Calculated properties

the (11-23) symmetric tilt grain boundary about the [1-100] axis in hcp Os was studied in r²SCAN, where its d_min(Os-Os) equals 2.48 Å.